Computed values

cesium zinc fluoride (Cs2ZnF4) [I4/mmm, no. 139] | r2SCAN | density: 5.12 g/cc | energy relative to competing phases: -1 meV/atom | cohesive energy (E_coh): 3.75 eV per atom